Computed values

Compound; Case; Theory; Remark; Result
Sc- and V-codoped o-ZrO2 (Pca2₁), Sc at 9.38% and V at 9.38% of the cation sublattice; zero stress, single Zr26Sc3V3O64 SQS, lowest-energy unconstrained switching path found, 32 f.u. reversed; r²SCAN; not checked against measurements; activation barrier for ferroelectric switching 5.9 meV per formula unit
bare Ag(111); ordered monolayer of the sulfonic acid C10H5F17O3S (R-SO3H → RSO3* + ½ H2, R = 1H,1H,2H,2H-perfluorodecyl), 2.32 molecules per nm², 1 per cell; rev-vdW-DF2; this kind of calculation missed its lab check; ML thickness (top atom of uncoated substrate to top atom of film, leaving out H) 11.8 Å
unfunctionalized (0001) face of hexagonal La2O3; "C atom (bonded to 3 H and C; one of 2 alike) of intact adsorbed iPrOH, θ = 0.83 nm⁻²"; HSE06 ΔSCF on r2SCAN+rVV10 geometries; "not checked against measurements; a little less sure, as it converged slowly"; C 1s core-level shift (CLS) relative to C bonded to 3 H and C in gas-phase iPrOH, averaged over 2 such atoms -1.04 eV
slab model of the orthorhombic Pbcn HfO2 (100) surface (free-standing, 6 cation layers); indexed using lattice parameters 4.9, 5.7 and 5.2 Å, applied biaxial strain of -3%, nothing adsorbed; LDA on r2SCAN+rVV10 geometries; "not checked against measurements; it may have no barrier to the lower form; only metastable"; "surface formation energy (mean of both faces, relative to the equally strained crystal) 2.32 J m-2; formation energy from unstrained monoclinic (P21/c) bulk 866.6 meV per cation; unsigned vacuum potential jump ΔV_vac between opposite faces 0.25 eV"
α-cristobalite SiO2(101) with 4.9 single silanols per nm²; "In atom (in CH5InN; bonded to N and C, and to 2 O of the surface) of the adsorbed product of the step O-InMe2* + NH3 → O-InMe(NH2)* + CH4 (earlier: InMe3 binds at O-H and loses Me as CH4), coverage 0.61 per nm²"; r2SCAN ΔSCF on r2SCAN+rVV10 geometries; "not checked against measurements; the product may have lower forms"; "In 3d5/2 chemical shift with respect to In bonded to 3 C in trimethylindium (TMI) vapor 0.66 eV; initial-state contribution to the In 3d5/2 core-level shift relative to In bonded to 3 C in gaseous InMe3 1.22 eV; screening part of the In 3d5/2 shift with respect to In bonded to 3 C in gaseous trimethylindium -0.56 eV"
amorphous In-Ga-O with In:Ga = 1:1; "O atom (neighbours Ga at 1.91 Å (which has 4 O), Ga at 1.95 Å (4 O), Ga at 2.05 Å (5 O), Ga at 2.23 Å (5 O); 2.84 Å from the defect) at an O vacancy with one H 2.1 Å away (charge -1; as H on metal; the missing O was bonded to 3 Ga; the metals nearest to the vacant site are Ga at 1.7 Å, In at 1.7 Å, Ga at 2.7 Å, Ga at 3.3 Å and Ga at 3.4 Å)"; HSE06 on r2SCAN geometries; "such values missed their lab check; a learned potential made the glass; metals trap two of the electrons, and in HSE06 such forms are almost never as stable as charge +1; includes a lasting rearrangement of the glass"; "¹⁷O quadrupolar coupling constant C_Q 3.56 MHz; electric field gradient asymmetry parameter 0.66"
SiH3Cl adsorbed on Si-terminated tetragonal MoSi2(112) precovered with 3.6 (Cp) per nm²; 1.65 nm² surface supercell; rev-vdW-DF2; the search may have missed a lower arrangement of the layer; "Bader charge on the adsorbate (net) -0.02 e; adsorption-induced work function change 0.14 eV; highest harmonic vibrational frequency of the adsorbate 2203 cm-1"
amorphous Ga-Zn-O with Ga:Zn = 1:5; "Ga atom (neighbours O at 1.82, 1.84 and 1.85 Å; H at 1.64 Å; nearest metal Zn at 2.89 Å; 1.64 Å from the defect) at an O vacancy holding one H (charge +1; as H on metal; the missing O was bonded to 1 Ga and 3 Zn; nearest metals Ga at 1.7 Å, Zn at 2.0 Å, Zn at 2.3 Å, Zn at 2.4 Å and Zn at 3.4 Å)"; LAK ΔSCF on r2SCAN geometries; "not checked against measurements; a learned potential made the glass; without the cell's charged background, about 0.2 eV higher per unit of positive charge"; gallium 2p core-level binding energy minus its mean value in the film without defects 0.17 eV
amorphous indium gallium zinc oxide with an atomic ratio of In:Ga:Zn = 2:1:3; "O atom (bonded to 1 In, 1 Ga and 2 Zn; 3.01 Å from the defect) at interstitial H (charge +1; as a hydroxyl; nearest metals In at 2.4 Å, Zn at 2.4 Å, Zn at 2.5 Å, Zn at 2.6 Å and Zn at 2.7 Å)"; HSE06 on r2SCAN geometries; "such values missed their lab check; a learned potential made the glass"; ¹⁷O quadrupolar coupling constant C_Q 2.46 MHz
perovskite CaTiO3 with 2 Pb for Ca in 8 formula units; one quasi-random cell, stress-free, space group P42mc, pseudocubic axes a ≤ b ≤ c; GGA-PBEsol; not checked against measurements; "unit cell parameter a 3.826 Å; unit cell parameter b 3.826 Å; c 3.901 Å; V_f.u. 57.11 Å³"
substitutional Zn on an Hf site near the amorphous HfO2/amorphous In3GaZn2O8 interface; 2.0 Å from interface 1 in a-HfO2, coordinated by 8 O; HISS; "one site in one model; includes a wider rearrangement of the stack; involves a charge at which the stack's own anions bond to each other; not converged with the cell's size; the same calculation in HSE06 missed its lab check"; "effective Hubbard correlation energy U of the defect at charge +1 -1.25 eV; effective Hubbard correlation energy U of the defect at charge 0 1.12 eV; effective Hubbard correlation energy U of the defect at charge -1 -0.40 eV"
(0001) surface of β-Si3N4 bearing 6.0 NH2 and 6.0 NH per square nanometer; "band of the rock of CH3 bonded to Si (mixed with the bend of NH bonded to two Si; the 3rd highest in wavenumber of 3 such; one mode per cell) at the reacting site after the step N-H* + SiMe3Cl → N-SiMe3* + HCl, 1.5 nm² supercell"; GGA-PBEsol; "such values missed their lab check in r2SCAN+rVV10; the product may have lower forms; less sure, as it couples to atoms that were held"; harmonic frequency 642 cm-1
amorphous In-Zn-O with In:Zn = 1:3; "O atom (neighbours Zn at 1.90 Å (which has 4 O), Zn at 2.02 Å (4 O), Zn at 2.04 Å (4 O), In at 2.07 Å (5 O); 2.38 Å from the defect) at an O vacancy (charge +2; the missing O was bonded to 2 In and 2 Zn; nearest metals Zn at 2.3 Å, Zn at 2.4 Å, In at 2.5 Å, In at 2.6 Å and Zn at 2.9 Å), 1 eV broadening applied, energy calibrant: measured ZnO peak"; r2SCAN with a full core hole; "not checked against measurements; a learned potential made the glass"; "O K-edge XANES peak height (absolute cross section, peak 1 of 3) 0.83 Mb; σ_abs at O K-edge peak 2 of 3 0.74 Mb; absolute height of the 3rd of 3 oxygen K-edge absorption peaks 0.92 Mb"
amorphous In-Ga-Zn oxide (In:Ga:Zn = 2:3:1); "Ga atom (neighbours O at 1.81, 1.83, 1.87 and 1.88 Å; nearest metal In at 2.93 Å; 3.88 Å from the defect) at interstitial H (charge +1; as a hydroxyl; nearest metals Ga at 2.3 Å, Ga at 2.6 Å, In at 2.6 Å, In at 3.0 Å and Ga at 3.0 Å)"; r²SCAN; "such values missed their lab check; a learned potential made the glass"; "⁷¹Ga quadrupolar coupling constant C_Q -23.5 MHz; electric field gradient asymmetry parameter 0.45"
clean Pd(111) surface; Cl atom (bonded to 3 Pd of the surface) of reacted ClF3 (split into Cl (on Pd) and 3 × F (on Pd)), θ = 0.95 nm⁻²; r2SCAN on r2SCAN+rVV10 geometries; other products may be lower; "Bader effective charge of chlorine in the ground state -0.35 e; net Bader charge of the core-ionized chlorine atom, core-hole charge included 0.02 e; extra electrons in the adsorbate's Bader volumes with the core hole relative to the ground state (overestimate of charge transfer) 0.65"
amorphous Ga-Zn-O with Ga:Zn = 5:1; "H atom (of a hydroxyl; nearest O at 0.970 and 2.37 Å; its O has Ga at 1.91 Å (which has 4 O), Ga at 1.94 Å (5 O)) at interstitial H (charge +1; as a hydroxyl; nearest metals Ga at 2.4 Å, Ga at 2.5 Å, Ga at 2.9 Å, Ga at 3.0 Å and Ga at 3.0 Å)"; r²SCAN; "such values missed their lab check, which had only other elements; a learned potential made the glass"; "C_Q (e²qQ/h) of ²H 0.281 MHz; electric field gradient asymmetry parameter 0.09"
single W atom adsorbed on a pseudomorphic Rh bilayer on Ru(0001); -; transition-state theory on RPBE with PBEsol's prefactor; "not checked against measurements; the added element's arrangement is assumed"; "single-path hopping rate in the most favourable direction at 25 °C 22000 s⁻¹; single-path hopping rate in the most favourable direction at 100 °C 950000 s⁻¹; single-path hopping rate in the most favourable direction at 250 °C 6.9e+07 s⁻¹; single-path hopping rate in the most favourable direction at 400 °C 7.4e+08 s⁻¹"
cluster of 2 Mn atoms on adsorbate-free Si(100) in the p(2×2) buckled-dimer reconstruction; not reacted with the substrate; HSE06+D3(BJ)//r2SCAN+rVV10; "the same calculation in r2SCAN+rVV10 missed its lab check; may include a change of the surface itself; an atom lies within the surface"; total energy difference, heaped or upright configuration minus flat-lying configuration 1.02 eV
one Cl atom on free-standing monolayer h-BN with a four-atom hole (one N and its three neighbours) whose 6 rim atoms are replaced by O; where it lands; r2SCAN+rVV10; -; calculated band gap at Γ for a periodic sheet of 68 atoms 0.54 eV
InP(110) slab, initially bare, with I surface coverage of 10.9 atoms per square nanometre; reaction I(g) → I(surface), surface unit cell of 1.47 nm²; RPBE//r2SCAN+rVV10; "r2SCAN+rVV10 missed its lab check on metals; a rebuilt layer, which a real surface needn't reach"; average reaction energy from zero to this coverage -1.47 eV
AlN(0001) with F:Al(top) = 3:4 after 1.0 HF per nm² have adsorbed; removal of one surface atom as AlF3(g), surface unit cell of 1.00 nm²; HSE06//r2SCAN+rVV10; "not checked against measurements; a rebuilt layer, which a real surface needn't reach; an upper bound; the polar slab has an unscreened field"; removal energy of the most easily removed site found, with surface species providing any ligands 5.36 eV
amorphous Ga-Zn oxide (Ga:Zn = 2:1); "Ga atom (bonded to 4 O; 3.67 Å from the defect) at an O vacancy (charge +2; the missing O was bonded to 2 Ga and 1 Zn; nearest metals Zn at 2.2 Å, Ga at 2.9 Å, Ga at 3.4 Å, Ga at 3.4 Å and Zn at 3.4 Å)"; r²SCAN; "not checked against measurements; a learned potential made the glass; includes a lasting rearrangement of the glass; without the cell's charged background, about 0.2 eV higher per unit of positive charge; with the core hole its sign may differ"; "initial-state gallium 1s core-electron binding energy minus its mean value in the film without defects 0.34 eV; initial-state Ga 1s core-level binding energy shift relative to the same atom in the defect-free structure -0.06 eV"
shorted capacitor of monoclinic (P21/c) Hf0.5Zr0.5O2 (001) between Ni(001) electrodes; 8 cation planes thick, ordered alloy, clamped to the polar phase's lattice, twofold axis a along the polar phase's long axis, fcc Ni strained to fit the film, abrupt single-domain model, at the narrower of its two interfaces; r2SCAN+rVV10; not checked against measurements; "areal density of Zr(film)–Ni(electrode) contacts 13.3 per nm²; shortest distance from a film zirconium atom to an electrode nickel atom 2.81 Å; average Zr(film)–Ni(electrode) bond length 3.22 Å"
bare Pt(111); ordered monolayer of the phosphonic acid C4H11O3P (R-PO(OH)2 → RPO3H* + ½ H2, R = butyl), 3.75 molecules per nm², 1 per cell; rev-vdW-DF2; "this kind of calculation missed its lab check; such tilts were far too large"; polar angle of the tail axis measured from the substrate normal 62 deg
hexagonal GaN; Ca-for-Ga substitution paired with the N vacancy, charge +1, spin 1/2, about Cs symmetry, nucleus: Ga with 3 N at 1.88 to 1.90 Å, with the most spin, mean of 2 alike; HSE06; the isotropic part lacks core polarization; "⁶⁹Ga isotropic hyperfine coupling 107 MHz; ⁶⁹Ga anisotropic hyperfine parameter b (A∥ = a + 2b) 34.9 MHz"
reaction Ti(N(CH3)2)2Cl2* → Ti(N(CH3)2)2Cl* + Cl* on Al-terminated Al3Ti(110) precovered with 17.1 H per nm²; 1.4 nm² surface supercell; harmonic transition-state theory on r2SCAN+rVV10//rev-vdW-DF2; "the same calculation in rev-vdW-DF2 missed its lab check on clean surfaces' barriers; the barrier may be far too high, as the path may not begin at the reactant's lowest pose; the layer rearranges into a higher form than its reference, and a lower one may exist; the search may have missed a lower arrangement of the layer; any barrier to entering the layer is left out; may be too fast, as any rise to the separated fragments isn't counted"; log₁₀ of the reaction probability per gas-surface collision at 300 °C, without blocking by the layer -0.1
monoclinic ZrO2; Zn-for-Zr substitution, μ_tot(q = 0) = 0 μB, μ_tot(q = -1) = 1 μB; HSE06; "one charge is never the lowest (negative U); one vibration describes it poorly; such values missed their lab check"; "effective vibrational energy ħΩ of the charge 0 state along the 0/-1 configuration coordinate 86 meV; effective vibrational energy ħΩ of the charge -1 state along the 0/-1 configuration coordinate 28 meV"
amorphous indium gallium zinc oxide with an atomic ratio of In:Ga:Zn = 4:1:1; "O atom (bonded to 1 In, 1 Ga and 2 Zn; 2.86 Å from the defect) at an O vacancy holding two H (charge +2; as one H on metal and a hydroxyl; the missing O was bonded to 3 In and 1 Zn; nearest metals In at 2.1 Å, In at 2.3 Å, Zn at 2.3 Å, In at 2.6 Å and Ga at 3.3 Å)"; HSE06 on r2SCAN geometries; "such values missed their lab check; a learned potential made the glass"; ¹⁷O quadrupolar coupling constant C_Q 4.07 MHz
the aqueous cleavage of the Si-O bond of SiF3-OSi(OH)3 (a cluster model of SiO2) by HF2⁻; 1 further explicit water, etchant at 1 mol/L, associative path; LC-ωPBE-D3(BJ)/SMD//B3LYP-D4; "this method missed its lab check; with so few waters the separated reactants lie too high, so the etchant seems too reactive"; "ΔG_RC relative to isolated reactants (T = 25 °C) 7.8 kJ mol⁻¹; Gibbs free energy of the first transition state (Si-F bond formation) relative to the separated reactants at 25 °C 14.9 kJ mol⁻¹; free energy of intermediate 1 (adduct) at 25 °C with respect to the separated reactants -23.4 kJ mol⁻¹; Gibbs free energy of TS2 (Si–F bond formation with H transfer) relative to the separated reactants at 25 °C 7.4 kJ mol⁻¹; free energy of intermediate 2 (an adduct) with respect to the isolated reactants at 25 °C -4.2 kJ mol⁻¹; relative Gibbs energy of the third transition state (hydrogen transfer, 25 °C, separated reactants = 0) 12.7 kJ mol⁻¹"
adsorbate-free amorphous Al2O3; etch step CHF3(g) → CF2 (near the surface, with no covalent bond to it) + F (on 1 Al) + H (on 1 O) (CHF3 breaking its C-F bond), 1.11 nm² supercell; r2SCAN+rVV10; one patch of a glass that a learned potential made; "vacuum-referenced highest occupied eigenvalue of the slab prior to the step -7.20 eV; lowest unoccupied level of the slab relative to the vacuum level before reaction -2.90 eV; shift in the cell's outward dipole moment in the adsorbed-product state, referenced to the surface before the step 0.21 e Å"
zincblende GaAs; As-on-Ga antisite paired with a Te-for-As substitution, charge 0, spin 1/2, about C3v symmetry, nucleus: As with 3 As at 2.51 Å, part of the defect and with the most spin; r2SCAN on HSE06 geometries; "the isotropic part lacks core polarization; in a test radical the isotropic part was over 25% off the all-electron value"; "⁷⁵As isotropic hfcc 1014 MHz; ⁷⁵As anisotropic hyperfine constant b (A∥ = a + 2b) 128 MHz"
cubic BN (F-43m) containing 5.3×10²¹ cm⁻³ substitutional Si on N sites (6.25% site fraction); periodically repeated neutral impurity with -43m point symmetry, at the pure host's r2SCAN lattice constants, SOC not included; HSE06 on r2SCAN geometries; "not checked against measurements; another form is close in energy, and other methods may prefer it; its carriers are neither clearly free nor bound; the valence band edge is ill-defined"; "calculated average energy of the next-to-lowest majority-spin dopant-induced band in the gap, from the valence band edge 1.56 eV; calculated E_min − E_VBM of the second-lowest majority-spin impurity band in the gap 1.22 eV; calculated maximum energy of the second-lowest majority-spin in-gap impurity band above the VBM 1.90 eV; filling of the second-lowest majority-spin impurity band in the gap 100 %; Si character of the second-lowest majority-spin impurity band in the band gap 24 %; 2nd-lowest majority-spin in-gap IB weight on Si's neighbors 30 %"